At the PET-OMAD-S (machine-learned potential) level, HgPb<sub>3</sub>Se<sub>4</sub> (P-43m) (remark: doubtful: the cell and its end members may not have kept one structure) shows a mixing energy relative to HgSe and PbSe in the F-43m structure of 13.28 meV per atom.
At the PET-OMat-S (machine-learned potential) level, Ta<sub>6</sub>Mn<sub>4</sub>CoPd (I4/mmm) shows a VRH shear modulus G of 67.79 GPa, a VRH Young's modulus of 184.2 GPa, an elastic stiffness c11 of 307.1 GPa, an elastic stiffness c12 of 176.1 GPa, an elastic stiffness c13 of 182.2 GPa and an elastic stiffness c33 of 265.5 GPa.
According to DFT (r2SCAN), VSe<sub>2</sub> (vanadium(IV) selenide) (Pbca) has a crystallographic density D<sub>x</sub> of 5.956 g cm⁻³, an average nearest-neighbor distance of 2.539 Å, a cell parameter a of 6.007 Å, a length of lattice vector b of 12.12 Å, a unit-cell edge length c of 6.400 Å and a mean distance d<sub>avg</sub> of the 7 nearest atoms from the V site of 2.602 Å.
At the PBEsol0 level, ordered BeZn<sub>1.5</sub>Cd<sub>0.5</sub>SeTe<sub>2</sub> (C2) ([100] axis strained by +2%, remaining dimensions unchanged) shows a calculated band gap of 2.60 eV.
According to DFT (r2SCAN), Ruddlesden-Popper dibarium stannate (I4/mmm) (uniaxially strained by -1% along [110]) has a total (electronic + ionic) dielectric constant of 17.0.
According to SG4, CuPt-ordered InAs<sub>0.5</sub>Sb<sub>0.5</sub> has a mean atomic volume of 31.3 Å^3/atom.
According to DFT-PBEsol, chalcopyrite zinc tin diphosphide has a mean atomic volume of 22.3 Å^3/atom.
According to PET-OMAD-S (machine-learned potential), CsScO<sub>2</sub> (P4/nmm) has a wavenumber of the lowest-lying optical phonon at the Brillouin zone centre (negative if imaginary) of 58.73 1/cm, a κ<sub>l</sub>,avg (300 K) of 3.741 W/m-K, a κ<sub>L</sub> (⊥ c, 300 K) of 4.880 W/m-K, a lattice contribution to the c-axis thermal conductivity at 300 K of 1.464 W/m-K and an average lattice thermal conductivity of the isotopically pure crystal at 300 K of 3.748 W/m-K.
According to DFT-PBEsol, CaRhP (P-6m2) has a bulk modulus K of 99 GPa.
At the DFT (LDA) level, Cs<sub>2</sub>SnCl<sub>4</sub>Br<sub>2</sub> (I4/mmm) shows an electron effective mass m* of 0.38 m0.
According to LAK, L12 Ni<sub>3</sub>Co (Pm-3m) has a formation energy of 0.03 eV per atom.
At the DFT (LDA) level, CsCdAs (P4/nmm) shows a calculated lowest direct bandgap of 0.217 eV.
At the DD-RSH-CAM level, YAlN<sub>2</sub> (P3m1) ((10-10) plane strained biaxially by -1.5%, remaining dimensions unchanged) shows a calculated lowest direct bandgap of 3.987 eV.
At the SCAN level, ordered Sc<sub>0.25</sub>In<sub>0.25</sub>Al<sub>0.5</sub>N (R-3m) shows a formation energy of -1.18 eV per atom.
At the DFT-PBEsol level, SbAsN<sub>6</sub> (R3) (uniaxially strained by +1% along [11-20]) shows a mean atomic volume of 11.7 Å^3/atom.
At the DFT (r2SCAN) level, L12 TiAl3 (Pm-3m) (-0.5% uniaxial strain along [110]) shows a crystallographic density D<sub>x</sub> of 3.466 g cm⁻³, an average nearest-neighbor distance of 2.783 Å, a d<sub>min</sub>(Ti–first shell) of 2.783 Å, a largest Ti–ligand distance in the first coordination shell of 2.799 Å and an average lateral strain of 0.102 %. Measurements on unstrained TiAl3 (I4/mmm) find a density of 3.4 g/cm³.